Simulation summary

double perovskite TaYSr2O6, (010) face, d_slab = 8.8 Å / r2SCAN+D3(BJ)-ATM / VBM depth below vacuum 5.80 eV
HgGeS, (11-20) film, slab thickness of about 9 Å / LDA / computed smallest direct gap 0.884 eV
wolframite InTaO4 (space group P2/c), Co substituting for Ta, 1 in 4 / PBEsol / substitution energy 9.01 eV
Hf2Ge (space group I4/mcm, #140), (101) face, d_slab = 6.1 Å / HSE06 (remark: doubtful: it includes the strain energy of another functional's geometry) / surface energy per unit area 2.20 J m⁻²
HfWCr4 (space group F-43m), neutral Cr vacancy, 24-atom cell, from the pure elements / HSE06 (remark: doubtful: it includes the strain energy of another functional's geometry) / formation enthalpy 2.18 eV
Zn2Hg2Se3Te (space group R3m, #160), neutral Zn vacancy (V_{Zn}) (site 1 of 2), 32-atom simulation cell / HSE06 / computed max. energy gap near EF 0.552 eV / computed energy gap between occupied and unoccupied states 0.000 eV
ZnCu4La5 (space group P4/mmm, #123) / HSEsol / computed VBM–CBM gap 0.00 eV
Ni4PdFe (space group C2/m, #12), (100) face, d_slab = 11.3 Å / r2SCAN / mean density of states in a window of roughly ±0.2 eV centred on EF 0.747 states/eV per atom / spin polarization P close to the Fermi level -63.71 % / maximum site-projected spin moment 3.225 Bohr magnetons
CuNi2Ru (space group P4/mmm, #123), (110) face, d_slab = 3.6 Å / PBEsol / workfunction 5.03 eV
NbVO4 (space group C2/c, #15), (010) face, d_slab = 10.0 Å / HSE12 (remark: doubtful: it includes the strain energy of another functional's geometry) / surface energy per unit area 0.12 J m⁻²
CaMgRu2O6 (space group P312) / LDA+SOC (remark: not the ground state; doubtful: it includes the strain energy of another functional's geometry) / mixing energy relative to CaRuO3 and MgRuO3 in the P6322 structure 17.12 meV atom⁻¹
Ga5Ti3 (space group Pmmm, #47), W dopant on a Ti site (W_{Ti}) (next to 8 Ga and 4 Ti), 1 out of 12 / r2SCAN-L / mean density of states in a window of roughly ±0.4 eV centred on EF 0.457 states/eV per atom
Ca2PtAu (space group Amm2), neutral Ca vacancy (next to 3 Au and 4 Pt), 24-atom cell / r2SCAN / average outward breathing displacement of the defect's nearest neighbours 0.057 Å / largest host-atom relaxation distance 0.130 Å
SnSi6C (space group Cm, #8), (010) face, d_slab = 5.5 Å / r2SCAN / surface energy per unit area 1.13 J m⁻²
LiNbO3-type TiMgO3 (space group R3c, #161) / PBEsol+DMFT / maximum long-time d-shell magnetic moment in the paramagnetic phase 0.000 Bohr magnetons / maximum instantaneous local moment of a d shell 1.169 Bohr magnetons
K2Na3AuO4 (space group C2/m), neutral K interstitial, 30-atom cell, from the pure elements / r2SCAN / formation enthalpy 1.47 eV